Computed values

When Ga substituting for Al (site 3 of 6) in Al4As3Sb [Cm] (1 in 24) is calculated with r²SCAN, the theoretical largest Eg near the Fermi energy is 1.338 eV and the theoretical highest occupied to lowest unoccupied eigenvalue gap is 1.338 eV. When a neutral O vacancy (site 2 of 8) in MgCd2Zn5O8 [Pm] (32-atom cell) is calculated with DD-r²SCANH, the theoretical largest Eg near the Fermi energy is 1.423 eV and the theoretical highest occupied to lowest unoccupied eigenvalue gap is 1.423 eV. When neutral antisite tantalum on the sodium sublattice in TaBi2NaO6 [R3] (40 atoms/cell) is calculated with HSE, the theoretical largest Eg near the Fermi energy is 1.591 eV, the theoretical highest occupied to lowest unoccupied eigenvalue gap is 1.151 eV, the total spin magnetic moment of the cell is 2 μB and the largest atomic spin magnetic moment is 0.826 μB. We ran DD-r²SCANH on K substituting for Cs in Cs2AsBr5 [I4mm] (1 in 8) and found that its theoretical largest Eg near the Fermi energy is 4.691 eV and its theoretical highest occupied to lowest unoccupied eigenvalue gap is 4.691 eV. When Ag substituting for Pd in ZrPd2O6 [P-31m] (1 in 6) is calculated with HSE (remark: doubtful), the theoretical largest Eg near the Fermi energy is 0.519 eV. When Mg5MnS6 [C2/m] is calculated with r²SCAN, the theoretical largest Eg near the Fermi energy is 2.226 eV and the theoretical highest occupied to lowest unoccupied eigenvalue gap is 2.226 eV. We ran AM05 on CsO3Br [R3m] and found that its theoretical largest Eg near the Fermi energy is 4.485 eV and its theoretical highest occupied to lowest unoccupied eigenvalue gap is 4.485 eV. We ran r²SCAN+rVV10 on β′-molybdenum trioxide and found that its theoretical largest Eg near the Fermi energy is 2.066 eV and its theoretical highest occupied to lowest unoccupied eigenvalue gap is 2.066 eV. When MoO3 (Pnma) is measured, the band gap is 2.9 eV (crystalline).